Computed values

CO surface species on a CoSi2(111) slab with silicon termination | rev-vdW-DF2 | shortest adsorbate-to-substrate C–Co bond distance: 1.75 Å | r(C–O) within the adsorbate: 1.16 Å
the gas-phase ion-pair formation e⁻ + SbCl2(OMe) → SbCl2⁻ + OCH3⁺ (rearranged) + e⁻ | r2SCAN-D4//ωB97X-D3(BJ) (remark: not checked against measurements; a ground state's spin is unsure) | E_th (thermochemical, 0 K): 8.63 eV
Cl⁻ production by DEA to gas-phase NbF2Cl2 with NbF2Cl as the neutral fragment | CCSD(T)//ωB97X-D3(BJ) (remark: not checked against measurements) | E_th (thermochemical, 0 K): 0.53 eV
polar orthorhombic (Pca21) HfO2 with Al on 6.25% of the cation sites and V on 6.25% of the cation sites, stress-free, one quasi-random Hf28Al2V2O64 cell, single domain, axis 1 the long one and 3 along the polarization as counted from fluorite | r2SCAN (remark: not checked against measurements) | d33,f of a substrate-clamped film along the c axis: -7.06 pm/V